DFT results

| formula | space group | system | functional | remark | result |
|---|---|---|---|---|---|
| LiAgTlAlS4 | I-4 | - | WC | - | electron effective mass m* 0.29 mₑ |
| C4H12F2CuN20 | P4nc | - | SevenNet-l3i5+D3(BJ) (machine-learned potential) | - | volume per atom 9.1 Å3/atom |
| Ta$_{3}$Hf$_{2}$N$_{4}$ | P-3m1 | - | r2SCAN-L | - | volume per atom 12.0 Å3/atom |
| MoP | I4$_{1}$md | - | PBEsol+DMFT | - | maximum long-time d-shell magnetic moment in the paramagnetic phase 0.095 μB; max. instantaneous d moment 1.722 μB; quasi-particle mass in units of the bare band mass 1.110 |
| PdCoIn4 | P4/mmm | - | LAK | - | electronic DOS in a window of about ±0.2 eV centered on the Fermi energy 0.551 states/eV per atom |
| CdMgTeSe | P4/mmm | - | MS2 | doubtful: it includes the strain energy of another functional's geometry | E$_{form}$ -0.68 eV atom⁻¹ |
| CrTi$_{6}$Sb$_{2}$ | Amm2 | under uniaxial strain of -1% in the [001] direction | DFT-PBEsol | - | unit-cell edge length a 3.385 Å; cell parameter along the b axis 12.68 Å; c 7.184 Å; mass density 6.275 g/cc; average nearest-neighbor distance 2.625 Å; min. Sb–1NN distance 2.811 Å |
| Ca$_{3}$SrO$_{12}$ | C2 | - | DFT (r2SCAN) | - | hole effective mass m$_{h}$* harmonically averaged over directions 2.147 mₑ; median optical excitation energy 10.64 eV |
| Ge2SnSSe5 | Cm | - | rev-vdW-DF2 | - | E$_{form}$ -0.21 eV atom⁻¹ |
| ScZrP2 | R-3m | +2.4% uniaxial strain along [0001] | DFT (r2SCAN) | - | volume per atom 18.8 Å3/atom |
| Al$_{6}$TiNi$_{3}$Pt$_{2}$ | Amm2 | under uniaxial strain of +1.5% in the [100] direction | DFT (r2SCAN) | doubtful: the average over energy may be far from the value at the Fermi level itself, and can even change the other way | electronic DOS in a window of about ±0.4 eV centered on the Fermi energy 0.434 states/eV per atom |
| Hf2Mn4Al3 | P-3m1 | - | PET-OMat-S (machine-learned potential) | - | volume per atom 14.2 Å3/atom |
| ZnMgO$_{2}$ | Cm | - | DFT (r2SCAN) | - | volume per atom 11.8 Å3/atom |
| ZnMg$_{3}$SeTe$_{3}$ | P3m1 | - | PET-OMat-S (machine-learned potential) | - | elastic modulus C$_{44}$ 11.64 GPa; VRH Poisson's ratio 0.333; speed of sound (longitudinal, polycrystalline) 3.791 km s⁻¹; polycrystalline transverse sound velocity 1.895 km s⁻¹; Θ$_{D}$ (elastic) 200.8 K |
| GaAuSe$_{2}$ | P-4m2 | - | hybrid DFT (HSE06) | - | computed bandgap 0.00 eV |
| Al$_{15}$La$_{3}$Si$_{5}$O$_{37}$ | Cc | - | DFT (r2SCAN) | doubtful: the cell isn't fully relaxed | computed bandgap 4.70 eV |
| L12 Pd$_{3}$Pu | Pm-3m | - | OFR2 | not the ground state; doubtful: the cell isn't fully relaxed | total magnetic moment per atom 0.00 μB per atom |
| AuV$_{3}$N | Pm-3m | - | DFT (r2SCAN) | doubtful: it includes the strain energy of another functional's geometry | E$_{form}$ -0.63 eV atom⁻¹ |
| Zr$_{4}$Hf$_{4}$CN | C2/m | - | PET-OMat-S (machine-learned potential) | - | E$_{form}$ -0.58 eV atom⁻¹ |
| Fr3CuAg2P2 | C2/m | - | DFT-PBEsol | - | volume per atom 30.6 Å3/atom |
| cubic TaPb$_{2}$ScO$_{6}$ | - | under 6 GPa | AM05 | - | hole effective mass m$_{h}$* harmonically averaged over directions 0.443 mₑ |
| CoPtNi2Si5 | P3m1 | - | PET-OMat-S (machine-learned potential) | - | E$_{form}$ -0.37 eV atom⁻¹ |
| Ni$_{2}$Ru$_{3}$Mo$_{5}$ | Cm | under 5 GPa | hybrid DFT (HSE06) | - | electronic DOS in a window of about ±0.2 eV centered on the Fermi energy 0.637 states/eV per atom |
| Ti$_{2}$Sc$_{2}$O$_{7}$ | Fd-3m | - | HSE12s | - | computed bandgap 4.36 eV |